Computed values

According to r²SCAN, tetragonal Mg6CrVO8(001) surface (#123) (outermost layer Mg2O2, subsurface MgVO2 and, on the other side, outermost layer MgCrO2, subsurface Mg2O2) has a mean surface excess energy per unit area of 0.75 J/m2 and a mean tensile surface stress averaged over in-plane directions of 5.1 N/m. At the r²SCAN level, the (100) surface of L12 ScAl3 (Pm-3m) (ending in ScAl over 2 Al and, on the other side, ending in 2 Al over ScAl) shows a mean surface excess energy per unit area of 1.44 J/m2 and a mean tensile surface stress averaged over in-plane directions of 1.8 N/m.